Computed values

Compound	Symmetry	Case	Functional	Remark	Calculated band-gap energy [eV]
SnGeC6	P-42m	-	HSE06	-	1.6
GeSb₂Se₄	-	2D slab	HSE06	doubtful: the step to a band edge, which was taken from another method's bands, may not hold here	0.5